Computed values

compound & symmetry & system & functional & remark & result \\
\hline
tetragonal Br2 Ca4 N1 Sb1 & I$\bar{4}$m2 & - & DFT (PBEsol) & - & volume 26 Å3/atom \\
rhombohedral Hf1 Li2 O6 W1 & R3 & - & PET-OMat-S (machine-learned potential) & - & B$_0$ 130 GPa \\
Mg3HgO4 & Cmmm & - & MACE-MPA-0 (machine-learned potential) & - & Voigt–Reuss–Hill shear modulus 50.70 GPa; VRH Young's modulus 135.1 GPa \\
InCuO & Cmme & at 10 GPa & DFT (PBEsol) & - & maximum distance from O to its first-shell neighbors 1.841 Å; ΔV/V$_0$ -18.67 % \\
cubic ordered Sn$_{0.125}$Si$_{0.375}$Ge$_{0.5}$ & P$\bar{4}$3m & - & GFN1-xTB (tight binding) & - & Voigt–Reuss–Hill shear modulus 31.86 GPa; VRH Young's modulus 83.69 GPa; elastic modulus C$_{11}$ 107.3 GPa; elastic modulus C$_{12}$ 58.51 GPa; elastic modulus C$_{44}$ 38.11 GPa; polycrystalline Poisson's ratio ν (Hill average) 0.313 \\
hexagonal In & P6$_3$/mmc & - & DFT (PBEsol) & - & lowest ω$_{opt}$(Γ) (< 0 if imaginary) 17.09 1/cm \\
rhombohedral Cr3 O6 V1 & R3 & - & PBE+U & - & magnetic moment 0.1 μB per atom \\
monoclinic Pd1 Pt1 Si4 Ti2 & Pm & -1% [010] uniaxial strain & DFT (PBE) & - & volume 15 Å3/atom \\
Sn4C3Ge & P3m1 & - & LAK & - & computed E$_g$ 0.0 eV \\
trigonal As2 Ga1 Sc1 & P3m1 & - & rSCAN & doubtful: it includes the strain energy of another functional's geometry & ΔH$_f$ -0.7 eV atom⁻¹ \\
Ba2SrZr2SnO9 & P3m1 & at 16 GPa & DFT (PBE) & - & unit cell dimension a 5.764 Å; cell length c 7.046 Å; ρ$_{calc}$ 6.613 g/cm³; average nearest-neighbor distance 2.197 Å; smallest first-neighbour distance of oxygen 2.020 Å; maximum distance from O to its first-shell neighbors 2.050 Å \\
rhombohedral As1 In6 P5 & R3 & - & GFN1-xTB (tight binding) & - & Voigt–Reuss–Hill shear modulus 23.78 GPa; VRH Young's modulus 63.57 GPa; elastic modulus C$_{11}$ 98.42 GPa; elastic modulus C$_{12}$ 50.08 GPa; elastic modulus C$_{13}$ 42.06 GPa; elastic modulus C$_{33}$ 120.0 GPa \\